DFT results

## N(CH3)3 on Rh(111)
rev-vdW-DF2 results
shortest bond from adsorbate N to surface Rh: 2.23 Å
C-N bond length within the adsorbate: 1.48 Å